formula	symmetry	case	functional	remark	result
rhombohedral AlLaO3	-	Ti incorporated on the Al sublattice	HSE06	this method missed its lab check	q_max (stable charge states) 1 e
Zn7MgSe8	F-43m	Cu in an interstitial position, ordered phase of the alloy	r2SCAN with HSE06 band edges	a lower state may be missing	q_max (stable charge states) 1 e; lowest stable charge state 0.00 e
Al8SbAs7	F-43m	W in an interstitial position, ordered phase of the alloy	r2SCAN with HSE06 band edges	a lower state may be missing; a further charge may be stable	q_max (stable charge states) 2 e; lowest stable charge state 0.00 e
Al3InAs4	P-43m	Ni incorporated on the Al sublattice, ordered phase of the alloy	r2SCAN with HSE06 band edges	a charge may not be stable; this method missed its lab check	q_max (stable charge states) 1 e
AlGa3P4	P-43m	Cu in an interstitial position, ordered phase of the alloy	r2SCAN with HSE06 band edges	a lower state may be missing	q_max (stable charge states) 1 e; lowest stable charge state 0.00 e
GaAl3P4	P-43m	Ni on Ga's site, an ordered alloy	HSE06	this method missed its lab check	q_max (stable charge states) 0.00 e
ZrHfO4	P-1	Pd incorporated on the Zr sublattice, ordered phase of the alloy	r2SCAN with HSE06 band edges	a further charge may be stable	q_max (stable charge states) 0.00 e; lowest stable charge state -4 e
AlInP2	P-4m2	Sn incorporated on the P sublattice	r2SCAN with HSE06 band edges	a charge may not be stable; this method missed its lab check	q_max (stable charge states) 2 e
wurtzite BeO	P63mc	interstitial K	HSE06	a lower state may be missing; the carriers may be the host's own; a further charge may be stable; this method missed its lab check	q_max (stable charge states) 1 e; lowest stable charge state 0.00 e
As2Se3	C2/m	Au on As's site, on the 4i site with 3 Se neighbours at a mean 2.47 Å	r2SCAN+rVV10 with HSE06 band edges	a lower state may be missing; a charge may not be stable; this method missed its lab check	q_max (stable charge states) 2 e
inverse spinel SnZn2O4	P4122	La incorporated on the Sn sublattice	DD-RSH-CAM	the carriers may be the host's own; a charge may not be stable; this method missed its lab check	q_max (stable charge states) 1 e
MgZnSe2	P-4m2	Cr on Mg's site, an ordered alloy	DD-RSH-CAM	this method missed its lab check	q_max (stable charge states) 1 e; lowest stable charge state -1 e